Computed values

* rhombohedral GaNV2 (R-3m): r2SCAN meta-GGA ε2 at 0.5 eV excluding the intraband (Drude) term 42, ε2 at 0.75 eV excluding the intraband (Drude) term 55, ε2 at 1 eV excluding the intraband (Drude) term 44, ε2 at 1.25 eV excluding the intraband (Drude) term 36, ε2 at 1.5 eV excluding the intraband (Drude) term 30, ε2 at 2 eV excluding the intraband (Drude) term 20
* monoclinic Au8Ge2Zn (C2/m): r2SCAN meta-GGA ε2 at 0.5 eV excluding the intraband (Drude) term 136, ε2 at 0.75 eV excluding the intraband (Drude) term 86, ε2 at 1 eV excluding the intraband (Drude) term 56, ε2 at 1.25 eV excluding the intraband (Drude) term 42, ε2 at 1.5 eV excluding the intraband (Drude) term 30, ε2 at 2 eV excluding the intraband (Drude) term 17
* monoclinic CoGe2Pt (P21/m): r2SCAN meta-GGA ε2 at 0.5 eV excluding the intraband (Drude) term 15, ε2 at 0.75 eV excluding the intraband (Drude) term 16, ε2 at 1 eV excluding the intraband (Drude) term 20, ε2 at 1.25 eV excluding the intraband (Drude) term 20, ε2 at 1.5 eV excluding the intraband (Drude) term 25, ε2 at 2 eV excluding the intraband (Drude) term 22
* CaAu11Ga (C2/m): r2SCAN meta-GGA ε2 at 3 eV excluding the intraband (Drude) term 8.7, ε2 at 5 eV excluding the intraband (Drude) term 5.1
* Hf4PN3 (P63/mmc): r2SCAN meta-GGA ε2 at 0.5 eV excluding the intraband (Drude) term 74, ε2 at 0.75 eV excluding the intraband (Drude) term 68, ε2 at 1 eV excluding the intraband (Drude) term 68, ε2 at 1.25 eV excluding the intraband (Drude) term 49, ε2 at 1.5 eV excluding the intraband (Drude) term 38, ε2 at 2 eV excluding the intraband (Drude) term 30
* cubic LuPb3 (Pm-3m): r2SCAN meta-GGA ε2 at 0.5 eV excluding the intraband (Drude) term 82, ε2 at 0.75 eV excluding the intraband (Drude) term 46, ε2 at 1 eV excluding the intraband (Drude) term 47, ε2 at 1.25 eV excluding the intraband (Drude) term 42, ε2 at 1.5 eV excluding the intraband (Drude) term 35, ε2 at 2 eV excluding the intraband (Drude) term 20
* CaNi5 (Imma): r2SCAN meta-GGA ε2 at 3 eV excluding the intraband (Drude) term 11, ε2 at 5 eV excluding the intraband (Drude) term 5.1
* hexagonal CaCrGe3 (P63/mmc): r2SCAN meta-GGA ε2 at 3 eV excluding the intraband (Drude) term 25, ε2 at 5 eV excluding the intraband (Drude) term 8.8
* CaLaY2Sb4 (P2/m): r²SCAN+rVV10 ε2 at 3 eV excluding the intraband (Drude) term 7.4, ε2 at 5 eV excluding the intraband (Drude) term 8.9
* monoclinic Ag2GeSr2 (C2/c): r2SCAN meta-GGA ε2 at 3 eV excluding the intraband (Drude) term 8.0, ε2 at 5 eV excluding the intraband (Drude) term 3.7
* tetragonal CaP2PdRh (I-4m2): r2SCAN meta-GGA ε2 at 0.5 eV excluding the intraband (Drude) term 32, ε2 at 0.75 eV excluding the intraband (Drude) term 21, ε2 at 1 eV excluding the intraband (Drude) term 24, ε2 at 1.25 eV excluding the intraband (Drude) term 20, ε2 at 1.5 eV excluding the intraband (Drude) term 20, ε2 at 2 eV excluding the intraband (Drude) term 14
* orthorhombic In3Mg3Y2 (Pmmm): r2SCAN meta-GGA ε2 at 0.5 eV excluding the intraband (Drude) term 44, ε2 at 0.75 eV excluding the intraband (Drude) term 31, ε2 at 1 eV excluding the intraband (Drude) term 24, ε2 at 1.25 eV excluding the intraband (Drude) term 25, ε2 at 1.5 eV excluding the intraband (Drude) term 26, ε2 at 2 eV excluding the intraband (Drude) term 24
* tetragonal GaP2Ta5 (I4/mcm): r2SCAN meta-GGA ε2 at 0.5 eV excluding the intraband (Drude) term 78, ε2 at 0.75 eV excluding the intraband (Drude) term 48, ε2 at 1 eV excluding the intraband (Drude) term 36, ε2 at 1.25 eV excluding the intraband (Drude) term 26, ε2 at 1.5 eV excluding the intraband (Drude) term 25, ε2 at 2 eV excluding the intraband (Drude) term 22
* cubic Ca6S8Sc (Fm-3m): r2SCAN meta-GGA ε2 at 0.5 eV excluding the intraband (Drude) term 15, ε2 at 0.75 eV excluding the intraband (Drude) term 2.0, ε2 at 1 eV excluding the intraband (Drude) term 2.2, ε2 at 1.25 eV excluding the intraband (Drude) term 1.8, ε2 at 1.5 eV excluding the intraband (Drude) term 0.28, ε2 at 2 eV excluding the intraband (Drude) term 0.01
* monoclinic Mo2NbTa8 (C2/m): r2SCAN meta-GGA ε2 at 3 eV excluding the intraband (Drude) term 18, ε2 at 5 eV excluding the intraband (Drude) term 17
* Ti2Ni2Sn (P4/mbm): r2SCAN meta-GGA ε2 at 0.5 eV excluding the intraband (Drude) term 27, ε2 at 0.75 eV excluding the intraband (Drude) term 48, ε2 at 1 eV excluding the intraband (Drude) term 42, ε2 at 1.25 eV excluding the intraband (Drude) term 29, ε2 at 1.5 eV excluding the intraband (Drude) term 31, ε2 at 2 eV excluding the intraband (Drude) term 30
* monoclinic NTiV (P21/c): r2SCAN meta-GGA ε2 at 3 eV excluding the intraband (Drude) term 17, ε2 at 5 eV excluding the intraband (Drude) term 8.1
* rhombohedral BaIrRhZn (R3m): r2SCAN meta-GGA ε2 at 3 eV excluding the intraband (Drude) term 11, ε2 at 5 eV excluding the intraband (Drude) term 4.9
* rhombohedral As2SiZn (R3m): r2SCAN meta-GGA ε2 at 3 eV excluding the intraband (Drude) term 7.5, ε2 at 5 eV excluding the intraband (Drude) term 16
* hexagonal C2NNb4Sn (P-6m2): r2SCAN meta-GGA ε2 at 0.5 eV excluding the intraband (Drude) term 89, ε2 at 0.75 eV excluding the intraband (Drude) term 58, ε2 at 1 eV excluding the intraband (Drude) term 42, ε2 at 1.25 eV excluding the intraband (Drude) term 25, ε2 at 1.5 eV excluding the intraband (Drude) term 16, ε2 at 2 eV excluding the intraband (Drude) term 20
* Sc2CuAl3 (Pmm2): r2SCAN meta-GGA ε2 at 0.5 eV excluding the intraband (Drude) term 42, ε2 at 0.75 eV excluding the intraband (Drude) term 37, ε2 at 1 eV excluding the intraband (Drude) term 28, ε2 at 1.25 eV excluding the intraband (Drude) term 26, ε2 at 1.5 eV excluding the intraband (Drude) term 25, ε2 at 2 eV excluding the intraband (Drude) term 14
* hexagonal Ca3Ge2In3Ir (P-62m): r2SCAN meta-GGA ε2 at 0.5 eV excluding the intraband (Drude) term 9.5, ε2 at 0.75 eV excluding the intraband (Drude) term 9.8, ε2 at 1 eV excluding the intraband (Drude) term 21, ε2 at 1.25 eV excluding the intraband (Drude) term 21, ε2 at 1.5 eV excluding the intraband (Drude) term 22, ε2 at 2 eV excluding the intraband (Drude) term 20
* rhombohedral AuV6 (R-3): r2SCAN meta-GGA ε2 at 3 eV excluding the intraband (Drude) term 26, ε2 at 5 eV excluding the intraband (Drude) term 7.4
* tetragonal AuIr3La2Si4 (P-4m2): r2SCAN meta-GGA ε2 at 0.5 eV excluding the intraband (Drude) term 74, ε2 at 0.75 eV excluding the intraband (Drude) term 56, ε2 at 1 eV excluding the intraband (Drude) term 34, ε2 at 1.25 eV excluding the intraband (Drude) term 27, ε2 at 1.5 eV excluding the intraband (Drude) term 22, ε2 at 2 eV excluding the intraband (Drude) term 11